Formula	Symmetry	Method	Remark	Result
Ba3TiAs3	Cmce	r2SCAN+rVV10	-	Js 0.047 T; electron spin polarisation at εF 43 %
Sr2Ag4In3	Cmce	r²SCAN	-	NN Ag–In separation 2.85 Å; NN Sr–Ag separation 3.24 Å
orthorhombic intermetallic La2Mg4CoRh	Amm2, #38	r²SCAN	-	Curie temperature 193 K; TMF 290 K; asymptotic Curie temperature 290 K; spin-wave bandwidth 160 meV
La2AgZn	P4/mmm	r²SCAN	metallic, and in good metals electrons carry most of the heat	Pugh's ratio B/G 2.40; P-wave velocity VP 3.36 km/s; transverse sound velocity 1.74 km/s; average elastic wave velocity vm 1.95 km/s; T_Debye 193 K; minimum phonon thermal conductivity 0.42 W/(m·K)
monoclinic scandium zirconium oxide (Sc3ZrO6)	P21/m, #11	r²SCAN	-	stiffness matrix element C46 4.1 GPa
tetragonal intermetallic FeRhPd2	P4mm, #99	r²SCAN	-	interband contribution to ε2 at 3 eV 14; interband contribution to ε2 at 5 eV 5.4
cubic CCl3Gd3	I4132, #214	r²SCAN	-	real part of the dielectric constant at a wavelength of 633 nm 1.8; imaginary part of the dielectric function at 633 nm 3.9
tetragonal copper cobalt fluoride (CuCoF4)	I4/mcm, #140	r2SCAN+U	-	magnetic moment per atom 0.33 μ_B/atom
rhombohedral sodium cerium manganese sulfide (Na4Ce3MnS8)	R-3m, #166	HSE06	-	computed energy band gap 1.14 eV
triclinic C11H14N4O5	P-1, #2	r2SCAN+rVV10	-	Bader volume averaged over C sites 7.5 Å3; Bader volume averaged over H sites 4.8 Å3; Bader volume averaged over O sites 17.8 Å3; Bader volume averaged over N sites 12.1 Å3
Pd4Si	P4/nbm	r²SCAN	-	CIELAB lightness 80; CIELAB a* 2; CIELAB b* (+ yellow, − blue) 6; CIELAB chroma C* 6
Na2LiScF6	P21/c	r²SCAN	-	E_hull 12 meV per atom; cohesive energy per atom 4.85 eV/atom; mass density 3.02 g cm⁻³
monoclinic intermetallic Hf4Fe2Bi5	P2/m, #10	r2SCAN+rVV10	-	DOS at the Fermi level 0.48 per eV per atom
rhombohedral intermetallic LaPdPtAl	R3m, #160	r²SCAN	-	ρλ figure of merit along the worst transport axis 16.8 ×10⁻¹⁶ Ω m²
monoclinic yttrium silver sulfide (YAgS2)	P2/m, #10	r2SCAN + SOC	-	spin-splitting energy ΔE (VB) 0.00 meV; spin-splitting parameter α of the valence band 0.00 eV Å; conduction-band spin splitting Δc 0.00 meV; k-linear conduction-band spin-splitting coefficient 0.00 eV Å
orthorhombic sodium aluminum arsenide (Na3Al2As3)	Cmcm, #63	r²SCAN	-	mean atomic volume 23.4 Å³ per atom
rhombohedral CrFrO8Se2	R-3, #148	r2SCAN+U	-	computed min. direct gap 3.25 eV; bandgap calculated with spin–orbit coupling (SOC) 3.23 eV
monoclinic intermetallic Ir2Zn3Ga	C2/c, #15	r²SCAN	-	volume-specific absorption cross-section σ_abs/V of a small sphere in H₂O (400–700 nm) 23 μm²/μm³; volume-specific absorption cross-section σ_abs/V of a small sphere in H₂O (700–1350 nm) 7.3 μm²/μm³
triclinic C30H35N3O4	P1, #1	HSE06	-	computed min. direct gap 4.42 eV; bandgap calculated with spin–orbit coupling (SOC) 4.39 eV
Rb2Ag(CO3)2	C2/m	r²SCAN	-	hole effective mass along the b axis 0.17 mₑ
tetragonal intermetallic CrNi2Ir	I-4m2, #119	r²SCAN	-	wavelength of the dip in R(λ) 460 nm; reflectance at the dip 61 %
rhombohedral KOsF6 (potassium hexafluoroosmate(V))	R-3, #148	r²SCAN	-	Pugh's ratio B/G 1.74; P-wave velocity VP 2.72 km/s; transverse sound velocity 1.55 km/s; average elastic wave velocity vm 1.73 km/s; T_Debye 210 K; minimum phonon thermal conductivity 0.54 W/(m·K)
monoclinic rubidium calcium bromide (Rb2Ca3Br8)	C2/m, #12	r2SCAN+rVV10	-	K0 16 GPa
ScPd15Cu4	P4/mmm	r²SCAN	-	mean atomic volume 14.4 Å³ per atom
tetragonal intermetallic TaGa2Al	I-4m2, #119	r²SCAN	-	volume-specific absorption cross-section σ_abs/V of a small sphere in H₂O (400–700 nm) 5.1 μm²/μm³; volume-specific absorption cross-section σ_abs/V of a small sphere in H₂O (700–1350 nm) 1.9 μm²/μm³
tetragonal CuLiNp2O2Se2	P-4m2, #115	r²SCAN	-	energy offset ΔE to the next same-spin valence band 0.00 eV
Sc12Co6In	Im-3	r²SCAN	-	stiffness matrix element C11 128 GPa; stiffness matrix element C12 48.0 GPa; stiffness matrix element C44 42.5 GPa
monoclinic C4H4N2S2	P21/c, #14	r2SCAN+rVV10	-	stiffness matrix element C44 6.1 GPa; stiffness matrix element C55 12.2 GPa; stiffness matrix element C66 4.9 GPa; stiffness matrix element C15 -2.9 GPa; stiffness matrix element C25 1.2 GPa; stiffness matrix element C35 -11.8 GPa
monoclinic C6H12CaMnO12	C2/c, #15	r2SCAN+U+rVV10	-	magnetic moment per atom 0.16 μ_B/atom
trigonal potassium silver plutonium oxide (K3AgPu2O9)	P-3m1, #164	r2SCAN+U	-	mean Bader charge on potassium atoms 0.87 e; mean Bader charge on silver atoms 0.93 e; mean Bader charge on plutonium atoms 2.70 e; mean Bader charge on oxygen atoms -0.99 e
cubic intermetallic LaMgAuZn	F-43m, #216	r²SCAN	-	mean Bader charge on lanthanum atoms 1.38 e; mean Bader charge on magnesium atoms 1.44 e; mean Bader charge on gold atoms -1.87 e; mean Bader charge on zinc atoms -0.95 e
orthorhombic BrF3Th	Pnma, #62	HSE06	-	computed min. direct gap 5.10 eV; bandgap calculated with spin–orbit coupling (SOC) 5.08 eV; computed lowest direct bandgap including spin-orbit interaction 5.08 eV